Simulation summary

Formula & Functional & Remark & Result \\
\hline
Al$_{0.7}$Y$_{0.3}$O$_{1.5}$/4H-SiC interface & r²SCAN with hybrid band edges & a learned potential made the glass; this method failed a lab check: barrier for electrons & conduction-band offset ΔE$_c$ (insulator relative to the semiconductor) 0.907 eV \\
YRh$_2$ on a GaSb(100) substrate & r²SCAN with HSE06 band edges & this method failed its lab check & n-type Schottky barrier 0.12 eV; p-type Schottky barrier 0.42 eV \\
Pnma NiSi(001) on 4H SiC(11-20) & r²SCAN+rVV10 with HSE06 band edges & this method failed a lab check: a barrier's change between two metals on one substrate & n-type Schottky barrier 1.49 eV; p-type Schottky barrier 1.65 eV \\
ScNiSi on an AlN(0001) substrate & r²SCAN with HSE06 band edges & this method failed its lab check & n-type Schottky barrier 2.91 eV; p-type Schottky barrier 2.70 eV \\
Pa-3 PdAs2(100) on I-42m Cu2CdSiTe4(001) & r²SCAN+rVV10 with HSE06 band edges & this method failed a lab check: a barrier's change between two metals on one substrate & n-type Schottky barrier 0.81 eV; p-type Schottky barrier 0.33 eV \\
HfRh$_3$ on a 3C-SiC(100) substrate & r²SCAN with HSE06 band edges & this method failed its lab check & n-type Schottky barrier 0.59 eV; p-type Schottky barrier 1.64 eV \\
Nb$_2$Se(001)/trigonal La$_2$O$_3$(0001) interface & r²SCAN+rVV10 with HSE06 band edges & this method failed a lab check: a barrier's change between two metals on one substrate & n-type Schottky barrier 1.78 eV; p-type Schottky barrier 3.49 eV \\
Nb$_{0.6}$Hf$_{0.4}$O$_{1.4}$N$_{0.6}$/4H-SiC interface & r²SCAN with hybrid band edges & a learned potential made the glass; this method failed a lab check: barrier for electrons & conduction-band offset ΔE$_c$ (insulator relative to the semiconductor) -0.657 eV \\